Calculated properties

Ni (space group Fm-3m), +0.75% uniaxial strain along [111] by BLYP => magnetic moment per atom 0.59 μB per atom; vs experiment: unstrained Ni (fcc, Fm-3m): saturation moment per atom 0.61 μB (298 K)
HfMoO8TiZr (space group No. 16) by mTASK => magnetic moment per atom 0.17 μB per atom
MgO6V2Zr (space group No. 146), AFM, alternating (0001) planes by HSE => magnetic moment per atom 0.00 μB per atom
SbNiF6 (space group R-3), at 3 GPa by SCAN => magnetic moment per atom 0.14 μB per atom
FeIr3 (space group No. 221) by MS-B86bl => magnetic moment per atom 0.83 μB per atom
GePrTi (space group No. 129), +1.6% (100) biaxial strain by r²SCAN (remark: doubtful) => magnetic moment per atom 1.31 μB per atom
AgNi8 (space group No. 139) by mBEEF => magnetic moment per atom 0.64 μB per atom
Mg2Mn3S2Te3 (space group R3m) by GGA-PBEsol => magnetic moment per atom 1.48 μB per atom
double perovskite Ba2GdO6Sb by PBEsol+SOC => magnetic moment per atom 0.70 μB per atom
CrPt7 (space group No. 225) by LAK => magnetic moment per atom 0.18 μB per atom
Mn2NbS6 (space group No. 12) by GGA-PBEsol => magnetic moment per atom 0.58 μB per atom
Fe3Mn2Ni3Pt2 (space group No. 123) by WC (remark: doubtful) => magnetic moment per atom 0.47 μB per atom